Computed values

Calculations on the cyclic adsorbate cyclo[CCH₂CH₂CHCHCH₂CH₂CH] on an Ir(211) slab with r2SCAN+rVV10//rev-vdW-DF2 (remark: the same calculation in rev-vdW-DF2 missed its lab check) yield a formation energy (against CH4(g) and H2(g)) of 5.76 eV. With rev-vdW-DF2, we obtain for AlCpCl2 adsorbed on Al-terminated Al3Ti(110) (remark: this method missed its lab check) an adsorption energy (negative if bound) of -2.19 eV and a formation energy (against Al(s), CH4(g), HCl(g) and H2(g)) of 1.47 eV.